- Bi2InSbTe6 (space group Pm, monoclinic), 2D form, layer number N = 1: PBE+D3(BJ) nearest-neighbor distance averaged over all atoms 3.002 Å, thickness between the outermost atoms 7.433 Å, lattice parameter a 4.293 Å, b-axis lattice constant 7.437 Å
- PtNiCuAl2 (space group P3m1, trigonal), (11-20) face, 8.1 Å thick film: GGA-PBEsol nearest-neighbor distance averaged over all atoms 2.430 Å, geometric slab thickness excluding atomic radii 6.207 Å, closest atom–atom distance 2.369 Å
- w-indium nitride, (10-10) face, 12.4 Å thick film: GGA-PBE nearest-neighbor distance averaged over all atoms 2.135 Å, geometric slab thickness excluding atomic radii 10.37 Å, closest atom–atom distance 2.062 Å
- body-centered cubic tantalum, (110) face, 4.6 Å thick film: GGA-PBEsol nearest-neighbor distance averaged over all atoms 2.695 Å, geometric slab thickness excluding atomic radii 2.137 Å, closest atom–atom distance 2.695 Å
- In2GaAl2Sb5 (space group Imm2), (100) surface, 4.5 Å film: GGA-PBE nearest-neighbor distance averaged over all atoms 2.689 Å, geometric slab thickness excluding atomic radii 2.963 Å, closest atom–atom distance 2.643 Å
- MoReSe3S, sheet: GGA-PBEsol nearest-neighbor distance averaged over all atoms 2.455 Å, thickness between the outermost atoms 3.599 Å, lattice parameter a 6.320 Å, b-axis lattice constant 11.15 Å, mean bond length at the S site for 3-fold coordination 2.406 Å, mean bond length at the Se site for 3-fold coordination 2.523 Å
- MnP-type chromium phosphide, (100) face, 8.0 Å thick film: GGA-PBE (remark: doubtful) nearest-neighbor distance averaged over all atoms 2.321 Å, geometric slab thickness excluding atomic radii 7.201 Å, closest atom–atom distance 2.300 Å
- In2GaAs3 (space group I-4m2, tetragonal), (100) face, 8.4 Å thick film: GGA-PBEsol nearest-neighbor distance averaged over all atoms 2.542 Å, geometric slab thickness excluding atomic radii 6.929 Å, closest atom–atom distance 2.446 Å
- W4Ag (space group I4/mmm, tetragonal), (110) face, 6.8 Å thick film: GGA-PBEsol nearest-neighbor distance averaged over all atoms 2.638 Å, geometric slab thickness excluding atomic radii 4.899 Å, closest atom–atom distance 2.589 Å
- HfPtS2Se2 (space group Pm, monoclinic), 2D form, layer number N = 1: r2SCAN+D3(BJ) nearest-neighbor distance averaged over all atoms 2.470 Å, thickness between the outermost atoms 3.205 Å, lattice parameter a 3.645 Å, b-axis lattice constant 6.025 Å
- Sc2GaN3, film with its surfaces parallel to the (10-10) planes, film thickness ~8 Å, {211}-oriented with respect to the parent cubic axes, Y in place of the outermost Sc: GGA-PBEsol nearest-neighbor distance averaged over all atoms 2.021 Å, thickness between the outermost atoms 7.766 Å, distance from a substituted site to the nearest host atom in the film 2.195 Å
- Ta2AsP (space group Imm2, orthorhombic), (010) face, 3.4 Å thick film: GGA-PBE nearest-neighbor distance averaged over all atoms 2.462 Å, geometric slab thickness excluding atomic radii 4.805 Å, closest atom–atom distance 2.423 Å
- Ag2SnTe3 (space group Imm2, orthorhombic), (100) face, 9.1 Å thick film: GGA-PBEsol nearest-neighbor distance averaged over all atoms 2.715 Å, geometric slab thickness excluding atomic radii 7.426 Å, closest atom–atom distance 2.687 Å
- Ti2GaAl (space group Pmmm, orthorhombic), (110) face, 9.3 Å thick film: GGA-PBE nearest-neighbor distance averaged over all atoms 2.774 Å, geometric slab thickness excluding atomic radii 7.142 Å, closest atom–atom distance 2.755 Å
- bcc iron, (111) face, 8.9 Å thick film: GGA-PBEsol nearest-neighbor distance averaged over all atoms 2.357 Å, geometric slab thickness excluding atomic radii 7.860 Å, closest atom–atom distance 2.318 Å
- CsBiF6 (cesium hexafluorobismuthate) (space group R-3, rhombohedral), (11-20) face, 4.0 Å thick film: GGA-PBEsol nearest-neighbor distance averaged over all atoms 2.132 Å, geometric slab thickness excluding atomic radii 2.974 Å, closest atom–atom distance 2.007 Å
- NaLiO8Cl2 (space group Amm2, orthorhombic), (010) face, 3.4 Å thick film: GGA-PBE nearest-neighbor distance averaged over all atoms 1.594 Å, geometric slab thickness excluding atomic radii 2.389 Å, closest atom–atom distance 1.437 Å
- ilmenite-type MgSnO3 (space group R-3), (11-20) surface, 5.2 Å film: LDA nearest-neighbor distance averaged over all atoms 1.987 Å, geometric slab thickness excluding atomic radii 4.334 Å, closest atom–atom distance 1.964 Å
- Ca2N, (11-20) film, about 9 Å thick, with Mg for the outermost Ca: GGA-PBEsol nearest-neighbor distance averaged over all atoms 2.147 Å, thickness between the outermost atoms 6.458 Å, distance from a substituted site to the nearest host atom in the film 1.999 Å
- Ti2Ni2GeSi (space group Pmn21, orthorhombic), (100) face, 3.7 Å thick film: GGA-PBE nearest-neighbor distance averaged over all atoms 2.383 Å, geometric slab thickness excluding atomic radii 2.448 Å, closest atom–atom distance 2.250 Å
- ZrN (zirconium nitride) (space group P63/mmc, hexagonal), (10-10) face, 5.5 Å thick film: GGA-PBEsol nearest-neighbor distance averaged over all atoms 2.189 Å, geometric slab thickness excluding atomic radii 3.928 Å, closest atom–atom distance 2.167 Å
- SnGeO4 (space group Cmmm), (100) surface, 12.9 Å film: GGA-PBEsol nearest-neighbor distance averaged over all atoms 1.910 Å, geometric slab thickness excluding atomic radii 12.58 Å, closest atom–atom distance 1.797 Å
- LiAlS2 (lithium aluminum disulfide) (space group P3m1, trigonal), (11-20) face, 9.4 Å thick film: GGA-PBEsol nearest-neighbor distance averaged over all atoms 2.234 Å, geometric slab thickness excluding atomic radii 8.499 Å, closest atom–atom distance 2.108 Å
- SnGe (space group P63/mmc, hexagonal), (10-10) face, 6.7 Å thick film: GGA-PBEsol nearest-neighbor distance averaged over all atoms 2.849 Å, geometric slab thickness excluding atomic radii 5.695 Å, closest atom–atom distance 2.844 Å
- In2Te3 (indium(III) telluride) (space group R-3m, rhombohedral), 2D form, layer number N = 1: PBE+D3(BJ) nearest-neighbor distance averaged over all atoms 2.923 Å, thickness between the outermost atoms 7.061 Å, lattice parameter a 4.189 Å
- Hf2VSe6 (space group C2/m, monoclinic), 2D form, N = 2 layers: PBE+D3(BJ) nearest-neighbor distance averaged over all atoms 2.584 Å, thickness between the outermost atoms 9.320 Å, mean interlayer d-spacing 6.031 Å
- InAlSb2 (space group P3m1, trigonal), (11-20) face, 4.5 Å thick film: r²SCAN nearest-neighbor distance averaged over all atoms 2.669 Å, geometric slab thickness excluding atomic radii 3.008 Å, closest atom–atom distance 2.628 Å
- GeSiO4 (space group P2/c, monoclinic), (001) face, 4.7 Å thick film: GGA-PBE nearest-neighbor distance averaged over all atoms 1.660 Å, geometric slab thickness excluding atomic radii 4.031 Å, closest atom–atom distance 1.628 Å
- MgSiN2 (magnesium silicon nitride) (space group R-3m, rhombohedral), (11-20) face, 7.1 Å thick film: r²SCAN nearest-neighbor distance averaged over all atoms 1.888 Å, geometric slab thickness excluding atomic radii 5.960 Å, closest atom–atom distance 1.778 Å
- wurtzite gallium antimonide, (10-10) face, 7.5 Å thick film: r²SCAN nearest-neighbor distance averaged over all atoms 2.615 Å, geometric slab thickness excluding atomic radii 5.592 Å, closest atom–atom distance 2.580 Å
- Mg5S3Te2 (space group I-4m2, tetragonal), (100) face, 8.6 Å thick film: GGA-PBE nearest-neighbor distance averaged over all atoms 2.518 Å, geometric slab thickness excluding atomic radii 7.460 Å, closest atom–atom distance 2.411 Å
- Ga5As4Sb (space group R3m, rhombohedral), (11-20) face, 8.1 Å thick film: GGA-PBEsol nearest-neighbor distance averaged over all atoms 2.460 Å, geometric slab thickness excluding atomic radii 7.286 Å, closest atom–atom distance 2.423 Å